formula & case & theory & remark & In 1s binding energy shift without final-state effects, relative to the In average in the defect-free film [eV] & initial-state In 1s core-level binding energy shift relative to the same atom in the defect-free structure [eV] \\
\hline
amorphous form of In$_2$O$_3$ & In atom (bonded to 5 O; 3.90 Å from the defect) at interstitial H (charge -1; as H on metal; nearest metals In at 1.9 Å, In at 2.0 Å, In at 2.9 Å, In at 3.3 Å and In at 3.4 Å) & r²SCAN & not checked against measurements; a learned potential made the glass; the structure isn't a minimum in HSE06; usually not the lowest form at this charge; without the cell's charged background, about 0.2 eV higher per unit of positive charge; with the core hole its sign may differ & 0.09 & -0.17 \\